near-interfacial V_O with a neighboring 2 O → 2 N substitution in the a-SiO2/a-InGaZnO4 stack (model 2), within non-crystalline InGaZnO4, 2.3 Å from interface no. 1 by HISS (remark: one site in one model; one charge is only metastable; the glass itself may hold the carrier; a nearby site is lower; a lower state of another sort isn't counted; includes a wider rearrangement of the stack; an unsure charge correction; its depth differs with its charge; the same calculation in HSE06 missed its lab check) => thermodynamic transition level ε(+4/+3) relative to the valence band maximum of amorphous InGaZnO4 4.15 eV
O vacancy plus added NH near the interface between amorphous Al2O3 and the amorphous InGaZnO4 beneath it, within non-crystalline InGaZnO4, 0.2 Å from interface no. 1 by TASK (remark: one site in one model; the passivant doesn't stay bonded at the defect; includes a wider rearrangement of the stack; an unsure charge correction; the same calculation in HSE06 missed its lab check) => thermodynamic transition level ε(+4/+3) relative to the valence band maximum of amorphous InGaZnO4 1.07 eV
interstitial O near the interface of amorphous HfO2 on amorphous InGaZnO4, 3.9 Å into the amorphous HfO2 from interface 1, bonded to 3 Hf + 1 O at charge +2, bonded to 3 Hf at charge -2 by DFT (r2SCAN) (remark: one site in one model; one charge is only metastable; the glass itself may hold the carrier; not converged with the cell's size; the same calculation in HSE06 missed its lab check) => thermodynamic transition level ε(+2/+1) relative to the valence band maximum of amorphous InGaZnO4 0.12 eV, thermodynamic transition level ε(0/-1) relative to the valence band maximum of amorphous InGaZnO4 1.73 eV